DFT results

formula & symmetry & case & method & remark & result & measured \\
\hline
HfZrSSe3 & Cm & two-dimensional (2D) nanosheet, layer number N = 1 & r²SCAN+rVV10 & - & EA 5.20 eV & - \\
In2Ga3P4As & Cm & - & MS1 & - & calculated largest spacing between adjacent energy levels near the Fermi level 1.199 eV; calculated HOMO-LUMO energy gap ΔEHL 1.199 eV & - \\
Ba3CaF8 & I4/mmm & neutral Ba monovacancy (VBa) (site 1 of 2), 24-atom cell, μi = μi(pure element) & r²SCAN & - & formation enthalpy 14.56 eV & - \\
BaGa2Ge2(100) surface & I4/mmm & 17.8 Å thick film & PBEsol & - & E_vac − EF 3.70 eV & - \\
KPtO6I & P312 & (11-20) surface, 7.8 Å film & HSE06 & - & calculated Eg 2.13 eV & - \\
zinc-blende MgSe & F-43m & Mo substituting for Mg, 1 in 27 & PBEsol & - & substitution energy E_sub 5.08 eV & - \\
La3PdSn3Ge2 & P31m & neutral Sn vacancy, 27-atom cell, from the pure elements & PET-OMAD-S (machine-learned potential) & - & formation enthalpy 0.66 eV & - \\
Ti6CoCu5 & Cmm2 & - & r²SCAN & - & a-axis lattice constant 4.349 Å; unit-cell edge length b 13.04 Å; c-axis lattice parameter 5.897 Å; mass density 6.595 g/cc; mean NN distance 2.523 Å; shortest nearest-neighbor distance 2.456 Å & - \\
NiYb & - & (010) film, about 10 Å thick & HISS & - & calculated Eg 0.00 eV & - \\
MgNi5 & Cmmm & (100) surface, 10.7 Å film & PET-OMat-S (machine-learned potential) & - & surface energy 1.98 J m⁻² & - \\
Sc2SiGe & Pm & - & LAK & - & DOS near EF (about ±0.4 eV) 0.457 states/eV per atom & - \\
Ba4SrAu5 & P4/mmm & (110) surface, 5.5 Å film & HSE06 & doubtful & DOS near EF (about ±0.2 eV) 0.733 states/eV per atom & - \\
PtGaGe & F-43m & Cu-for-Pt substitution (CuPt), on 1 of 8 sublattice sites & r²SCAN+SOC & - & DOS near EF (about ±0.4 eV) 0.273 states/eV per atom & - \\
Mg2CdZnTe4 & Cm & - & MACE-MPA-0 (machine-learned potential) & - & formation enthalpy -0.68 eV atom⁻¹ & - \\
CaF2 & Fm-3m & - & vdW-DF2 & - & calculated largest spacing between adjacent energy levels near the Fermi level 7.195 eV; calculated HOMO-LUMO energy gap ΔEHL 7.195 eV & band gap = 12.0 eV (fluorite) \\
Pt3AuZn2 & P4/mmm & neutral Pt monovacancy (VPt) (next to 4 Au, 4 Pt and 4 Zn), 24-atom cell, μi = μi(pure element) & HSE06 & doubtful: it includes the strain energy of another functional's geometry & formation enthalpy 0.97 eV & - \\
Ce2Si7 & Cmmm & Sn-for-Si substitution (SnSi) (4-fold site), on 1 of 28 sublattice sites & BEEF-vdW & doubtful: it includes the strain energy of another functional's geometry & substitution energy E_sub 0.92 eV & - \\
W7Ag & Cmmm & (100) surface, 7.9 Å film & PBEsol & - & DOS near EF (about ±0.2 eV) 0.820 states/eV per atom & - \\
VPd & Pnma & - & r²SCAN & - & formation enthalpy -0.14 eV atom⁻¹ & - \\
SrPd4Si2 & P42/mnm & - & PET-OMAD-S (machine-learned potential) & - & wavenumber of the lowest-lying optical phonon at the Brillouin zone centre (negative if imaginary) 83.32 cm^-1 & - \\
Sn2Ge5Se3Te4 & P1 & - & PBE0 & - & calculated largest spacing between adjacent energy levels near the Fermi level 0.653 eV; calculated HOMO-LUMO energy gap ΔEHL 0.653 eV & - \\
ScPd12Sn3 & P4/mmm & neutral Sn vacancy (site 1 of 2), 32-atom cell & r²SCAN-L & - & DOS near EF (about ±0.4 eV) 0.644 states/eV per atom & - \\
MgV2O4 & I41/amd & Pt-for-vanadium substitution (Pt(V)), on 1 of 8 sublattice sites & BEEF-vdW & - & DOS near EF (about ±0.4 eV) 0.505 states/eV per atom; DOS spin polarization near EF 1.94 %; total magnetization of the cell 2.47 μ_B; maximum atom-resolved spin moment 1.816 μ_B & - \\
Ga2Te5 (digallium pentatelluride) & Cmc21 & two-dimensional (2D) nanosheet, layer number N = 1 & SevenNet-l3i5+D3(BJ) (machine-learned potential) & - & formation enthalpy -0.12 eV atom⁻¹ & - \\